Calculated properties

* aqueous [Ni(NH3)2(H2O)4]²⁺, octahedral, triplet: ωB97M-V/SMD//B3LYP-D4 with no outer waters Wiberg bond order from Ni to ammonia 0.24, lowest Wiberg bond order from Ni to water 0.14, highest Wiberg bond order from Ni to water 0.15